Computed values

GGA-PBE run on TiGeSi (space group F222), (110) surface, 6.4 Å film finished: DOS within ~0.2 eV of EF = 0.481 states/eV per atom